[GGA-PBEsol] Cd-substituted polar orthorhombic ZrO₂ with Cd on 3.12% of cation sites and 1.56% of the O sites vacant to compensate it, σ = 0, single SQS configuration, Zr₃₁CdO₆₃ (remark: not checked against measurements): VRH bulk modulus = 203 GPa, Hill-averaged shear modulus = 96 GPa
[DFT-LDA] Sc/Nb co-substituted Pca2₁ Hf₀.₅Zr₀.₅O₂ (Sc on 12.5% of cation sites, Nb on 12.5% of cation sites), σ = 0, single SQS configuration, Hf₁₂Zr₁₂Sc₄Nb₄O₆₄ (remark: not checked against measurements): VRH bulk modulus = 220 GPa, Hill-averaged shear modulus = 111 GPa
[r²SCAN+rVV10] polar orthorhombic (Pca21) HfO2, stress-free (remark: not checked against measurements): VRH bulk modulus = 230 GPa, Hill-averaged shear modulus = 122 GPa
[r²SCAN+rVV10] tetragonal (P42/nmc) Hf0.5Zr0.5O2 with Be on 9.38% of the cation sites and compensating vacancies on 4.69% of the O sites, stress-free, one quasi-random Zr15Hf14Be3O61 cell (remark: not checked against measurements; the tetragonal cell is distorted, and is tetragonal only on average): VRH bulk modulus = 203 GPa, Hill-averaged shear modulus = 62 GPa
[HSE] polar orthorhombic (Pca21) ZrO2 with Y on 3.12% of the cation sites and V on 3.12% of the cation sites, stress-free, one quasi-random Zr30YVO64 cell (remark: not checked against measurements): VRH bulk modulus = 186 GPa, Hill-averaged shear modulus = 95 GPa
[HSE] O-deficient orthorhombic Pca2_1 Hf₀.₅Zr₀.₅O₂ with uncompensated vacancies on 4.69% of the O sites, σ = 0, single SQS configuration, Hf₁₆Zr₁₆O₆₁ (remark: not checked against measurements): VRH bulk modulus = 205 GPa, Hill-averaged shear modulus = 110 GPa
[DFT-LDA] Sm-substituted polar orthorhombic HfO₂ with Sm on 12.5% of cation sites and 3.12% of the O sites vacant to compensate it, σ = 0, single SQS configuration, Hf₂₈Sm₄O₆₂ (remark: not checked against measurements): VRH bulk modulus = 217 GPa, Hill-averaged shear modulus = 92 GPa
[HSE] cation–anion codoped Pca2₁ Hf₀.₅Zr₀.₅O₂ (Gd on 6.25% of cation sites, F on 3.12% of anion sites), σ = 0, single SQS configuration, Hf₁₅Zr₁₅Gd₂O₆₂F₂ (remark: not checked against measurements): VRH bulk modulus = 206 GPa, Hill-averaged shear modulus = 107 GPa
[r²SCAN+rVV10] Ge-substituted Hf₀.₂₅Zr₀.₇₅O₂ with the tetragonal P42/nmc structure and an Ge cation fraction of 3.12%, σ = 0, single SQS configuration, Zr₂₄Hf₇GeO₆₄ (remark: not checked against measurements): VRH bulk modulus = 195 GPa, Hill-averaged shear modulus = 70 GPa
[DFT-LDA] Ge/Ti co-substituted Pca2₁ Hf₀.₅Zr₀.₅O₂ (Ge on 3.12% of cation sites, Ti on 3.12% of cation sites), σ = 0, single SQS configuration, Hf₁₅Zr₁₅GeTiO₆₄ (remark: not checked against measurements): VRH bulk modulus = 217 GPa, Hill-averaged shear modulus = 109 GPa
[r²SCAN] polar orthorhombic (Pca21) Hf0.5Zr0.5O2 with Se on 3.12% of the anion sites, stress-free, one quasi-random Hf16Zr16O62Se2 cell (remark: not checked against measurements): VRH bulk modulus = 199 GPa, Hill-averaged shear modulus = 94 GPa
[HSE] Sr-substituted polar orthorhombic Hf₀.₂₅Zr₀.₇₅O₂ with Sr on 3.12% of cation sites and 1.56% of the O sites vacant to compensate it, σ = 0, single SQS configuration, Zr₂₄Hf₇SrO₆₃ (remark: not checked against measurements): VRH bulk modulus = 201 GPa, Hill-averaged shear modulus = 103 GPa